DFT results

When Zn_Ir at the Σ3 (112)[1-10] STGB in CsCl-type IrAl (Ir substitutional site, 1.4 Å off the boundary plane, 1 solute/0.88 nm²) is calculated with r2SCAN (remark: not checked against measurements), the impurity segregation energy with respect to a substitutional lattice site in bulk IrAl (negative if bound) is -0.87 eV.